PBE gives GeSi2N4 (P21/m) (+0.5% biaxial strain in the (100) plane) a calculated electronic band gap of 3.4 eV.